First-principles data

According to HSE06-D3(BJ)//r2SCAN+rVV10, the reaction N-H* + InMe3 → N-InMe2* + CH4 (first ligand exchange) on α-cristobalite SiO₂(101) surface with 4.9 NH₂/nm² (computational cell spanning 1.63 nm^2) (remark: the surface is metastable, as it has a lower form) has a calculated thin-slab band gap including surface states before the reaction of 6.05 eV, a vacuum-aligned highest occupied eigenvalue of the initial slab of -6.70 eV, a lowest unoccupied orbital energy of the unreacted slab on the vacuum scale of -0.64 eV, a calculated transition-state bandgap of the thin slab with surface states included of 4.58 eV, a calculated HOMO–LUMO gap of the thin slab after reaction (including surface states, any gaseous by-product removed) of 5.11 eV and a post-reaction HOMO level of the slab relative to E_vac (any gaseous by-product removed) of -6.09 eV.
At the DFT (LDA) level, perovskite CaTiO3 with 1 Ca vacancy and 1 O vacancy in 8 formula units (lowest arrangement found, stress-free, space group Pm, pseudocubic axes a ≤ b ≤ c, single domain at 0 K and fixed strain) (remark: the same calculation in r2SCAN+rVV10 missed its lab check; functionals disagree over twofold along one direction; functionals give different space groups; the cell is polar, so this may be a frozen ferroelectric's response; r2SCAN+rVV10 overestimates undoped CaTiO3's permittivity) shows a lowest principal value of the static dielectric constant κ of 45.3, a principal static dielectric constant ε_2 (ε_1 ≤ ε_2 ≤ ε_3) of 70.7 and a max. principal static k-value of 254.
At the r2SCAN+rVV10 level, XeF₂ adsorbed on a freestanding graphene sheet (associative (non-dissociative) adsorption at 0.77 nm⁻²) (remark: not checked against measurements) shows an E_slab+ads − E_slab − E_ads,free of -0.27 eV.
According to HSE06-D3//r2SCAN+rVV10, PO(OMe)3 adsorbed on hydroxylated α-Al2O3(0001), with 15.3 bridging OH per nm² (associative (non-dissociative) adsorption at 0.73 nm⁻²) (remark: not checked against measurements) has an E_slab+ads − E_slab − E_ads,free of -0.90 eV.
According to transition-state theory on rev-vdW-DF2//r2SCAN+rVV10, the reaction Ru(tmm)(CO)3 → Ru(tmm)(CO)2* + CO* (Ru(tmm)(CO)3 = tricarbonyl(trimethylenemethane)ruthenium) at a full inhibitor layer of HCOOH (bound by HCOOH → CHO2* + ½ H2; 7.6 per nm²) on clean (0001) surface of ruthenium (surface cell area 1.57 nm², p = 10 Pa) (remark: not checked against measurements; the inhibitors move aside, over an unknown barrier; with estimated vibrations) has an Arrhenius activation energy of the reaction from the adsorbed state at 250 °C of 2.25 eV, a lg(k/s⁻¹) for the reaction starting from the adsorbed state, 250 °C of -9.2, a log k_b (base 10, backward reaction, s⁻¹) at 250 °C of -2.4 and a log10 of the reactive uptake coefficient at 250 °C of -23.0.
At the optB88-vdW//r2SCAN+rVV10 level, an inhibitor layer of imidazole (bound by imidazole → C3H3N2* + ½ H2) on clean (110) surface of molybdenum (1.54 nm² periodic slab model) (remark: r2SCAN+rVV10 missed its lab check on layers' densities and losses) shows a full-layer coverage, until sites run out or further molecules gain over 2.0 eV less than the first of 5.9 molecules per nm².
According to hybrid DFT (HSE06), an O vacancy with added S near the interface of amorphous SiO2 on amorphous InGaZnO4 (model 2) (0.4 Å into the amorphous SiO2 from interface 1) (remark: one site in one model) has a net magnetic moment (spin only) in charge state 0 of 0.00 μ_B, a S–Si bond length, the shortest bond of the S atom, in charge state 0 of 2.086 angstrom and an intrinsic atomic orbital (IAO) partial charge of S in charge state 0 of -0.49 e.
At the HISS level, the N interstitial in beta-gallium sesquioxide (space group C2/m) (total magnetization (μB): 2 for q = +1, 1 for q = 0, metastable minimum for q = +1) (remark: this method missed its lab check) shows a (0/+) thermodynamic transition level above the valence band edge of 2.69 eV and a (0/+) thermodynamic transition level below the conduction band edge of 2.70 eV.
At the PBE0-D3(BJ)//ωB97X-D3(BJ) level, gaseous InFCl (name: chlorofluoroindium) (remark: not checked against measurements) shows a vertical IP of 9.58 eV, an adiabatic ionization energy of 8.54 eV, a vertical EA of 2.64 eV, an adiabatic EA of 3.15 eV and a vertical detachment energy of the anion of 3.53 eV.
At the PBEsol ΔSCF on r2SCAN+rVV10 geometries level, a Mg atom (in C5H5Mg; bonded to 5 C, and to 3 Cu of the surface) of reacted MgCp2 (split into C5H5Mg (on Cu) and C5H5 (on Cu)) on pristine copper (111) substrate (adsorbed at a surface density of 1.14 × 10¹⁴ per cm²) (remark: its lab check passed, but had no case like this; its calibration, in a metal, may not carry over; other products may be lower) shows a Mg 2p3/2 core-level binding energy (CLBE, Fermi-level reference, aligned to one measured peak) of 49.83 eV.
At the r2SCAN+rVV10 level, the reaction H* + H* → H2(g) (recombinative desorption) at the two atoms of one dimer (Ge-H and Ge-H) on H-covered Si(001)-2×1, with its top layer of Ge (2.36 nm² simulation cell) shows a zero-point energy difference between transition state and initial state of -0.12 eV and a zero-point vibrational contribution to the energy of reaction to the separated products of -0.14 eV.
At the DFT (r2SCAN) level, Cu occupying Sc sites at the coincidence-lattice interface of Al₃Sc(111) against N-terminated TiN(111) (areal solute density 1/0.87 nm⁻², commensurate 1:4 surface cells, θ = 0°, ε(TiN) = -3.4%, -3.4%) (remark: not checked against measurements; an idealized interface, with no sites tried inside the TiN; the conductor would break within itself first) shows an E_FS^seg, bulk Al₃Sc substitutional site to Al₃Sc fracture surface (negative if bound) of -0.53 eV.
At the r2SCAN+rVV10 on rev-vdW-DF2 geometries level, an ordered monolayer of the carboxylic acid C9H18O2 (R-COOH → RCOO* + ½ H2, R = octyl) on bare Au(111) (3.92 molecules per nm², 2 per cell) (remark: not checked against measurements; without the herringbone reconstruction) shows an average reaction energy per adsorbate (uncoated surface and gas as reference, negative = favourable) of -0.38 eV and a substrate work function before coating of 5.30 eV.
According to rev-vdW-DF2, solid Ga(C8H19N2)Cl2 (C8H19N2 has SMILES CN(C)CC[N-]C(C)(C)C) (molecular crystal, space group P21, 2 formula units per primitive cell, hypothetical packing copied from the Al analogue) has a mean Ga-Cl bond length of 2.212 angstrom, a mean Ga-N bond length of 1.955 angstrom, a shortest intermolecular Cl···H distance of 2.71 angstrom, a shortest intermolecular C···H distance of 2.81 angstrom and a closest intermolecular H···H contact of 2.28 angstrom.
According to ωB97M-V/SMD//B3LYP-D4, the Ge–Si bond-breaking step in the wet etching of SiGe (modeled by the GeH₂(SiH₃)-SiH₃ cluster) by aqueous HF with HCl (reactants plus 3 explicit H2O, preformed etchant complex conc. 1 M, direct non-adduct route) (remark: this method missed its lab check; ωB97M-V's barriers for Ge and SiGe are far above those from measured etch rates) has a gas-phase electronic term ΔE‡_gas of the Gibbs energy of activation at 25 °C of 84.8 kJ/mol, a continuum solvation correction ΔΔG_solv to the free-energy barrier at 25 °C of 48.2 kJ/mol, a vibrational zero-point term in the activation Gibbs energy at T = 25 °C of -5.0 kJ/mol, a thermal enthalpy part of the Gibbs energy barrier at 25 °C of 6.3 kJ/mol and an entropic contribution (−TΔS‡) to the Gibbs free energy of activation at 25 °C of 38.6 kJ/mol.
At the DFT-PBEsol level, Be/Ti co-substituted wurtzite AlN with cation-site fractions of 25% Be and 25% Ti (fully relaxed Al₂₄Be₁₂Ti₁₂N₄₈ supercell, one special quasi-random structure) (remark: not checked against measurements) shows an a-axis lattice constant of 3.129 angstrom and a lattice constant c of 4.744 angstrom.